DFT results

Ag5Sn [C2/m]; r²SCAN; calculated VBM–CBM gap 0.00 eV
Ba2HfS4 [P21/m], point defect Va_S⁰ (site 3 of 3), supercell size: 28 atoms; r²SCAN-L; calculated maximum bandgap in the neighbourhood of the Fermi energy 2.283 eV; calculated occupied-unoccupied gap 0.672 eV
W2Mo9 [C2/m], (001) surface plane, slab thickness = 10.9 Å; r²SCAN; DOS within ~0.2 eV of EF 0.632 states/eV per atom
Ca2Ag4Al5 [Fmmm], point defect Sn_Al (site 3 of 3), 1 out of 15; r²SCAN; substitutional energy 0.25 eV
Tl4ZrTe4 [C2/m], (110) surface plane, slab thickness = 4.0 Å; HISS+SOC; calculated VBM–CBM gap 1.23 eV
RaPo3 [P4/mbm], Bi substituting for Po (6-fold site), 1 in 24; N12 (remark: doubtful: it includes the strain energy of another functional's geometry); substitutional energy 0.81 eV
Ag3Cu2Al3 [R3m], (11-20) surface plane, slab thickness = 5.7 Å; r²SCAN; surface energy σ 1.09 J/m^2
Sc4Ge2O [I4/mmm], Sb substituting for Ge, 1 in 10; MS-B86bl (remark: doubtful: it includes the strain energy of another functional's geometry); substitutional energy -0.15 eV
Pb7S2Se2Te3 [C2/m], point defect Te_Se⁰, 42-site supercell, all Δμ = 0 relative to the elemental phases; DFT-LDA (remark: doubtful: it includes the strain energy of another functional's geometry); E_form 0.26 eV
Sc4SiPS2 [I-4m2], (100) surface, 10.5 Å film; r²SCAN+rVV10 (remark: doubtful: it includes the strain energy of another functional's geometry); surface energy σ 0.94 J/m^2
Bi2Sb4Se3Te6 [Cm], two-dimensional structure, 1-layer-thick film; r²SCAN+D3(BJ); formation enthalpy -0.18 eV per atom
ZrTeSe4 [C2/m], point defect Va_Zr⁰, 36-site supercell, all Δμ = 0 relative to the elemental phases; SevenNet-l3i5+D3(BJ) (machine-learned potential) (remark: doubtful: the cell, or its vacuum, may be too small for this result); E_form 5.63 eV
Nb3Mo3CN5 [P3m1], point defect B_C, 1 out of 4; GGA-PBEsol; substitutional energy 0.03 eV
Zr2WGe2 [P4/mbm], (100) surface plane, slab thickness = 10.2 Å; HSE (remark: doubtful: it includes the strain energy of another functional's geometry); surface energy σ 2.51 J/m^2
SrRu2GeAs [I4mm], point defect Cu_Ru, 1 out of 10; SG4; DOS within ~0.4 eV of EF 0.439 states/eV per atom
TiNiSi2, (100) film, about 11 Å thick (on the ordered crystal's own axes), with Hf for the outermost Ti; rev-vdW-DF2; calculated VBM–CBM gap 0.00 eV
PtCuAl6 [P4/mmm]; DFT-LDA; DOS within ~0.4 eV of EF 0.357 states/eV per atom
FePt2Ni6 [C2/m], (001) surface plane, slab thickness = 7.2 Å; HSE; calculated VBM–CBM gap 0.00 eV
LuYO4, (010)-oriented film, thickness t ≈ 7 Å (ordered-cell indices), La substitution at the outermost Lu sites; HSE; CBM depth below vacuum 0.96 eV
TiWB2 [Amm2], neutral B vacancy (site 1 of 2), 28-atom cell; optB88-vdW; DOS within ~0.4 eV of EF 0.307 states/eV per atom
RbCdCrCl6 [P312], point defect Mn_Cr, 1 out of 6; GAM (remark: doubtful: it includes the strain energy of another functional's geometry); substitutional energy 0.38 eV
Sr2TeH2 [I4/mmm], (100) surface plane, slab thickness = 8.2 Å; HSE (remark: doubtful: it includes the strain energy of another functional's geometry); surface energy σ 0.78 J/m^2
LaPt, (110)-oriented film, roughly 13 Å in thickness, outermost La sites occupied by Gd; r²SCAN; calculated VBM–CBM gap 0.00 eV
HfTi2Se, (110)-oriented film, thickness t ≈ 10 Å (ordered-cell indices), Mo substitution at the outermost Ti sites; GGA-PBEsol; DOS within ~0.2 eV of EF 0.859 states/eV per atom